[r2SCAN+rVV10] (110) surface of ZnF2 with one extra ZnF2 unit, added Zn atom (originally bonded to 5 F) carrying 1 HCOO (the surface has 1 F fewer), surface unit cell of 1.65 nm²: Bader charge of the Zn atom = 1.46 e, total Bader charge of the ligands = -0.66 e, outward displacement of the Zn atom = 0.37 Å, length of the Zn atom's shortest bond to the surface = 1.86 Å, number of the Zn atom's remaining bonds to the surface = 3